Calculated properties

4H-SiC (P63mc), vacancy of C, on the quasi-cubic site of C, net spin 1 μB at charge -1 and 0 μB at charge -2
functional: HSE06
remark: one charge is never the lowest (negative U); this level is far from its measurements; such values missed their lab check
relaxation energy (charge -1, from the geometry of charge -2): 0.59 eV
Huang Rhys factor (charge -1, from the geometry of charge -2): 21
effective phonon energy (charge -1, along the -1/-2 configuration coordinate): 25 meV
relaxation energy (charge -2, from the geometry of charge -1): 0.74 eV
Huang Rhys factor (charge -2, from the geometry of charge -1): 18
effective phonon energy (charge -2, along the -1/-2 configuration coordinate): 37 meV

aqueous etch step in which OH⁻ breaks the Si-N bond of Si(OH)2-NH in silicon nitride modeled as the ring cluster Si(OH)2NH(SiH2NH), 3 additional explicit H₂O, etchant at 1 mol L⁻¹, associative reaction path
functional: DLPNO-CCSD(T)/CBS//B3LYP-D4 plus ωB97M-V/SMD solvation
remark: this method missed its lab check; in ωB97M-V/SMD it lies below a neighboring minimum, so is no barrier from that side
Gibbs energy of the second transition state relative to the separated reactants (Si-N breaks and 2 H transfers, 25 °C): -3.9 kJ/mol

a-InGaZnO4 at a low density of 5.53 g/cm³, O atom (of a hydroxyl; neighbours Zn at 1.98 Å (which has 4 O), In at 2.15 Å (5 O), In at 2.49 Å (6 O); H at 1.020 Å; 1.02 Å from the defect) at interstitial H (charge +1; as a hydroxyl; nearest metals Zn at 2.3 Å, Ga at 2.5 Å, In at 2.6 Å, Zn at 2.8 Å and In at 2.9 Å)
functional: HSE06 ΔSCF on r²SCAN geometries
remark: a learned potential made the glass; without the cell's charged background, about 0.2 eV higher per unit of positive charge
core-level O 1s binding-energy shift (relative to its element's mean in the defect-free film): 1.30 eV

H-transfer step from adsorbed AlH2 to the Cu(111) surface, AlH2* → AlH* + H*
functional: rev-vdW-DF2
remark: this method puts whole depositions too far uphill
reaction energy (each species adsorbed separately): -0.16 eV

amorphous In-Ga-Zn oxide (In:Ga:Zn = 1:4:1), Ga atom (neighbours O at 1.82, 1.86, 1.88 and 1.88 Å; nearest metal Ga at 2.82 Å; 4.3 Å from the defect) at an O vacancy (charge +1; the missing O was bonded to 1 In and 3 Ga; nearest metals Ga at 1.8 Å, Ga at 2.1 Å, Ga at 2.5 Å, In at 2.5 Å and Ga at 3.2 Å)
functional: HSE06 on r²SCAN geometries
remark: a learned potential made the glass; this form is never the stable one in HSE06
net s spin on the atom (in its PAW sphere): 0.001 electrons
net p spin on the atom (in its PAW sphere): 0.001 electrons
net d spin on the atom (in its PAW sphere): 0.000 electrons

3C-SiC (F-43m) containing 3.0×10²¹ cm⁻³ of substitutional B_C (6.25% of the C sublattice), periodic neutral impurities, r2SCAN lattice of the undoped host, spin-orbit coupling neglected
functional: r2SCAN
remark: not checked against measurements
dopant scattering potential for holes (rms matrix element times cell volume, between states 1.02 Å⁻¹ apart and 0.17 eV from the band edge): 100 eV Å³

amorphous In-Ga mixed oxide with a molar In-to-Ga ratio of 1:1, O atom (bonded to 1 In and 2 Ga; to 2 In and 2 Ga without the defect; 3.51 Å from the defect) at an O vacancy holding one H (charge +1; as H on metal; the missing O was bonded to 3 In and 1 Ga; nearest metals Ga at 1.8 Å, In at 2.3 Å, In at 2.4 Å, Ga at 3.2 Å and In at 3.3 Å)
functional: LAK on r²SCAN geometries
remark: such values missed their lab check; a learned potential made the glass
quadrupole coupling C_Q of ¹⁷O: 2.70 MHz

Ru(Me-amd)2(CO)2 adsorbed on Ru(10-11), Me-amd: N,N'-dimethylacetamidinate
functional: rev-vdW-DF2
remark: this method missed its lab check on binding energies; some starts fell apart, so it may be short-lived
harmonic free energy of adsorption at 10 Pa (200 °C): -3.38 eV
harmonic free energy of adsorption at 10 Pa (300 °C): -2.95 eV
harmonic free energy of adsorption at 10 Pa (400 °C): -2.52 eV

rutile GeO2 (P42/mnm), Ag on Ge's site, in its lowest form at each charge
functional: r2SCAN
remark: not checked against measurements
lowest principal value of the elastic dipole (positive if it expands the crystal) (charge +1, Fermi level at the valence band top): 6.9 eV
middle principal value of the elastic dipole (positive if it expands the crystal) (charge +1, Fermi level at the valence band top): 8.3 eV
highest principal value of the elastic dipole (positive if it expands the crystal) (charge +1, Fermi level at the valence band top): 13.6 eV

In in place of one Ni atom 0.3 Å below the Ni/Si-terminated NiSi(111) surface, axes b < a < c, In relaxes off the site
functional: r²SCAN+rVV10 on rescaled rev-vdW-DF2 geometries
remark: the same calculation in rev-vdW-DF2 missed its lab check on pure metals; metastable, as the impurity lies lower away from the site
substitution energy (In taken from gaseous InH3 minus 3/2 H2, Ni returned to ferromagnetic solid Ni): -1.15 eV

amorphous Ga2O3, O atom (bonded to 3 Ga at 1.83 to 1.92 Å), undefected host, quenched structure no. 3
functional: LAK on r²SCAN geometries
remark: such values missed their lab check; a learned potential made the glass
quadrupole coupling C_Q of ¹⁷O: 5.05 MHz

second transition state in the aqueous cleavage of the Si-N bond of Si(NHSiH3)3-NH2 (a cluster model of silicon nitride) by HF with H3O⁺, 3 further explicit waters, etchant at 1 mol/L, its parts already together, associative path; at this point: H transfer
functional: ωB97M-V/SMD//B3LYP-D4
Si-N Wiberg bond order (bond to the leaving group): 0.45
intrinsic atomic orbital charge on the central Si: 1.75 e
intrinsic atomic orbital charge on the leaving N: -0.77 e

interstitial H in amorphous In-Ga-Zn oxide (In:Ga:Zn = 2:2:1)
functional: HISS
remark: a learned potential made the glass; leaves out levels buried in the valence band
standard deviation over sites of the filled Kohn-Sham level of H (charge -1): 0.34 eV

Sr2Pt2In (C2/c, No. 15), r²SCAN geometry, b < c < a setting
functional: PBEsol + Boltzmann transport with a constant mean free path
remark: the same calculation in r2SCAN missed its lab check
apparent carrier density from the size of the mean Hall coefficient at 295 K: 2.60 ×10²² cm⁻³
Hall mobility at 295 K per nm of mean free path: 0.707 cm²/(V s)

amorphous InGaZnO_x (In/Ga/Zn molar ratio 2/1/1), nearest metal to an H on metal at interstitial H (charge -1)
functional: HSE06 ΔSCF on r²SCAN geometries
remark: not checked against measurements; a learned potential made the glass; without the cell's charged background, about 0.2 eV higher per unit of positive charge; some sites include a lasting rearrangement of the glass; most sites probably have a lower form
core-level In 3d binding-energy shift (relative to its element's mean in the defect-free film, lowest of 10 sites where that is In): -0.57 eV
core-level In 3d binding-energy shift (relative to its element's mean in the defect-free film, highest of 10 sites where that is In): 0.28 eV
core-level In 3d binding-energy shift (relative to its element's mean in the defect-free film, mean over the 3 sites where it's bonded to 4 O and 1 H): -0.33 eV
core-level In 3d binding-energy shift (relative to its element's mean in the defect-free film, mean over the 6 sites where it's bonded to 5 O and 1 H): -0.19 eV
core-level Zn 2p binding-energy shift (relative to its element's mean in the defect-free film, mean over 10 sites where that is Zn): -0.12 eV
core-level Zn 2p binding-energy shift (relative to its element's mean in the defect-free film, lowest of 10 sites where that is Zn): -0.56 eV

interstitial Cl in amorphous In-Ga-Zn oxide (In:Ga:Zn = 3:2:1), at a site where it rests at charge -1 as a chloride ion, with Cl bonded to Ga at 2.41 Å, Zn at 2.63 Å, In at 2.68 Å, Fermi level at the conduction band minimum, against ½Cl2
functional: DD-PBE0
remark: a learned potential made the glass; not checked against measurements; one site in one model
formation energy (charge -1): -1.13 eV

near-interfacial O-DB (backed by 2 Hf, H added) in the amorphous HfO2/1L-WSe2 stack, 1.4 angstroms inside the HfO2 (amorphous) from interface 2
functional: HISS
remark: one site in one model; shallow levels aren't counted; a lower structure may be missing
stable charge across the gap of monolayer WSe2: 0.00 e

hydroxylated (0001) surface of α-Al2O3 with a bridging OH density of 15.3 nm⁻², reaction O-H* + O-InMe2* → (O)2InMe* + CH4 (later ligand exchange; following O-H* + InMe3 → O-InMe2* + CH4; the grafted In is bonded to one O and one OH of the surface), surface supercell of 1.37 nm²
functional: rev-vdW-DF2//r²SCAN+rVV10
remark: r2SCAN+rVV10 missed its lab check on barriers
activation barrier: 0.96 eV
reverse barrier (from the adsorbed products): 1.54 eV

pristine Mo(110), H2 adsorbed on a full inhibitor layer of ethanol (bound by EtOH → C2H5O* + ½ H2; 5.9 per nm²), supercell area of 1.54 nm²
functional: r²SCAN+rVV10
remark: the reference surface relaxed to a lower form
change in the cell's dipole moment on adsorption (positive if its positive end points outward): -0.01 e Å
change in work function on adsorption: 0.01 eV
zero-point correction to the adsorption energy: 0.03 eV
harmonic entropy of adsorption (250 °C, 1 bar): -51 J/(mol K)

H-transfer step from adsorbed Ir(C2H5)(CO)3 to the Ir(111) surface, Ir(C2H5)(CO)3* → Ir(C2H4)(CO)3* + H*
functional: rev-vdW-DF2
remark: this method missed its lab check; a ligand is bound by another atom than usual; only an estimate, as no saddle converged; further bonds break past the saddle
activation barrier from the adsorbed reactant: 0.38 eV

Si(111) surface with each topmost Si atom bonded to one H atom, etch step (*Si)GeHCl2 + H2O(g) → *SiH + GeHCl2(OH)(g) (H2O breaking the last Ge-Si back bond), in-plane cell area of 1.15 nm²
functional: r²SCAN+rVV10
remark: its k-points omit Γ, so the gap may be too wide
highest occupied level of the slab (before the step, relative to vacuum): -5.54 eV
lowest unoccupied level of the slab (before the step, relative to vacuum): -4.11 eV
highest occupied level of the slab (after the step, with any gaseous product gone, relative to vacuum): -5.05 eV

tetragonal (P42/nmc) phase of HfO2 doped with Y on 6.25% of cation sites, with 1.56% of the O sites vacant for charge compensation, εxx = εyy = 0% referred to the polar phase's (111) plane, this phase's own lowest-energy orientation, one SQS realization, Hf30Y2O63
functional: LDA
remark: the same calculation in r2SCAN+rVV10 missed its lab check
mean static permittivity (at fixed strain): 41.5
static permittivity normal to the film (at fixed strain, with its fourfold axis at about 55° to the film's normal): 32.6
lowest principal static permittivity (at fixed strain): 20.1
middle principal static permittivity (at fixed strain): 38.1
highest principal static permittivity (at fixed strain): 66.3

Σ57 (227)[1-10] symmetric tilt grain boundary in CsCl-type NiAl
functional: r²SCAN + Landauer transport
remark: this method missed its lab check on pure metals' clean boundaries
specific resistance: 0.518 fΩ m²
mean electron reflection probability: 34.3 %
Landauer conductance per area: 0.6632 ×10¹⁵ S/m²

gas-phase dissociative electron attachment e⁻ + Zr(CH2Ph)Cl3 → ZrCl3 + CH2Ph⁻
functional: PBE0-D3(BJ)//ωB97X-D3(BJ)
remark: not checked against measurements
thermochemical threshold energy at 0 K: 1.82 eV